Computed values

[LaBr(H2O)7]²⁺ in aqueous solution, square-antiprismatic geometry, singlet state / B3LYP-D4/C-PCM with 12 explicit outer waters (remark: a species often fell apart among outer waters) / mean La–Br bond distance: 3.310 angstrom / average lanthanum–water bond length: 2.624 angstrom / number of H-bonds donated to outer-shell waters: 11 / no. of H-bonds accepted from outer H₂O: 5